Simulation summary

beta-Ga2O3 (C2/m), vacancy of O next to a vacancy of O, on the O site with 3 Ga neighbours at a mean 1.91 Å and the O site with 4 Ga neighbours at a mean 2.01 Å, net spin 1 μB at charge +3 and 0 μB at charge +2, in a metastable form at charge +2 by HSE06 (remark: one charge is never the lowest (negative U); the pair isn't bound at some charges) -> transition level above valence band (+3/+2) 1.70 eV, transition level below conduction band (+3/+2) 2.51 eV
bixbyite diindium trioxide, complex of a carbon atom occupying an oxygen lattice site and an aluminum atom occupying an indium lattice site, in its lowest form at each charge by HSE06 (remark: not checked against measurements) -> transition level above valence band (+4/+2) 2.24 eV